Simulation summary

Calculations on NbTiO4 [P4/mmm] (+1.6% uniaxial strain along [001]) with DFT (LDA) yield a net magnetization of 0.16 μB per atom.
With PBE0@PBE, we obtain for SrBiO2I [Cmcm] (-1% biaxial strain in the (010) plane) a theoretical lowest direct band-gap energy E_dir of 5.058 eV.